1. SiO2(101) (α-cristobalite, 4.9 single silanols/nm²), reaction La-O-H* + AlMe3 → La-O-AlMe2* + CH4 (next cycle's ligand exchange; following O-H* + LaCp3 → O-La(C5H5)2* + CpH and then O-La(C5H5)2* + H2O → O-La(C5H5)(OH)* + CpH and then O-La(C5H5)(OH)* + H2O → O-La(OH)2* + CpH; the grafted La is bonded to two O and two OH of the surface), 1.63 nm² cell: r²SCAN+rVV10 (remark: the starting surface has a lower form; charges from the smooth valence density) effective Bader charge at the TS geometry of the O atom taking part in the reaction -1.43 e, effective Bader charge at the TS geometry of the H atom taking part in the reaction 0.43 e, effective Bader charge at the TS geometry of the Al atom taking part in the reaction 2.34 e, effective Bader charge at the TS geometry of the C atom taking part in the reaction -0.59 e